According to HSE06 on r2SCAN+rVV10 geometries, an α-In2Se3-type monolayer of Al2O3 (in a form with sixfold metals and the middle anion centred (AbCaB), on the polar form's lattice) (remark: not checked against measurements) has an energy relative to the polar form of 25.64 meV per 5-atom cell.